Simulation summary

Calculations on an isolated slab with 6 metal-atom layers built from bulk ferroelectric Pca21 Hf0.5Zr0.5O2 in the (010) orientation (polar axis c, Hf and Zr in alternate planes, bare) with HSE06 on r²SCAN+rVV10 geometries (remark: not checked against measurements; the k-mesh can miss a band edge) yield a χ (bulk CBM, two-surface average) of 2.76 eV.
With r²SCAN+rVV10, we obtain for an isolated slab with 5 metal-atom layers built from bulk ferroelectric Pca21 HfO2 in the (111) orientation (polar axis c, with 3 NH3 taken up on each face per 45 Å² cell) (remark: not checked against measurements; the lowest empty level may be a vacuum state; sensitive to the arrangement of H; the k-mesh can miss a band edge) an electron affinity (EA) on the face with positive polarisation charge of 0.58 eV, an electron affinity of the negative polar surface of 2.18 eV and a calculated energy gap (counting any surface states) of 2.22 eV.
Calculations on an unsupported 8-cation-layer ZrO2 (001) slab cleaved from the antipolar Pbca phase (indexed on a 10.1 × 5.3 × 5.1 Å cell, bare) with r²SCAN+rVV10 (remark: not checked against measurements; the k-mesh can miss a band edge) yield a χ (bulk CBM, two-surface average) of 2.86 eV.